DFT results

Crystal; Space group; Case; Method; Remark; Result
W3Al; Pm-3n; In substituting for Al, 1 in 8; DFT-r2SCAN; -; "lattice constant a 4.995 Å; mean distance from the doped site to its 12 nearest neighbours 2.842 Å; change in volume per atom 1.080 %"
ordered Ba0.5Ca0.5S; P6_3/mmc; Na(Ca) defect, sublattice concentration 1/8; r²SCAN+SOC; -; substitution energy 3.99 eV
TaMn2Si(110) surface; Fm-3m; slab thickness = 6.2 Å; DFT-PBEsol; -; work function 4.63 eV
AlGaSeSTe; Cc; -; HSE12; -; "onset of strong absorption (10 per μm) 3.756 eV; reflectance at 589 nm 18.15 %; refractive index at 589 nm 2.485; extinction coefficient at 589 nm 0.000; refractive index at 193 nm 2.750; extinction coefficient at 193 nm 1.846"
Mn2Pd6Ag; C2/m; -; DFT-PBEsol; not the ground state; "longitudinal speed of sound in a polycrystal 4.801 km/s; transverse speed of sound in a polycrystal 2.348 km/s; elastic Debye temperature 320.8 K"
MnFe3Co(010) surface; Cmmm; slab thickness = 9.9 Å; DFT-PBEsol; -; net magnetic moment 1.88 μB per atom
MgAcReO6(11-20) surface; P312; slab thickness = 7.9 Å; HSEsol; -; calculated band gap 2.20 eV
TiMo4; R-3m; Ta(Ti) defect, sublattice concentration 1/7; DFT-PBEsol; -; substitution energy 0.17 eV
BaSrRhGe; R3m; (11-20) surface, 8.6 Å film; r²SCAN+SOC; -; density of states within about 0.2 eV of the Fermi level 0.646 states/eV per atom
SrSiV2O8; P-3; -; DFT-HSE06; -; "calculated widest gap near the Fermi level 4.507 eV; calculated gap between filled and empty levels 4.507 eV"
Hf6Si2P; P-62m; -; PET-OMat-S (machine-learned potential); -; volume 18.6 Å³ per atom
K3Sb2; C2/c; Ca substituting for K (14-fold site), 1 in 18; DFT-r2SCAN; doubtful: the average over energy may be far from the value at the Fermi level itself, and can even change the other way; density of states within about 0.4 eV of the Fermi level 0.610 states/eV per atom
LuScNi2Ga4; Amm2; -; DFT-HSE06; -; formation energy -0.71 eV per atom
MgSn2As2; -; (11-20)-oriented film, approximately 8 Å thick, indexed in the ordered unit cell, with Pb on the outermost Sn sites; BEEF-vdW; -; electron affinity 4.50 eV
TaNbNi(100) surface; Fddd; slab thickness = 3.8 Å; r²SCAN+SOC; -; work function 4.35 eV
Co2Cu4AgAl; Pmm2; -; BEEF-vdW; -; "density of states within about 0.4 eV of the Fermi level 0.775 states/eV per atom; largest spin moment on one atom 1.471 μB"